Simulation summary

Si(001)-(2×1)-Cl surface, neutral Ga atom on Si's site, in-plane supercell area 2.36 nm²; r2SCAN+rVV10; mean length of the Ga atom's bonds to the host (in the sixth atomic layer): 2.38 Å; mean length of the Ga atom's bonds to the host (in the ninth atomic layer): 2.38 Å; mean length of the Ga atom's bonds to the host (in the top atomic layer, without that site's Cl): 2.38 Å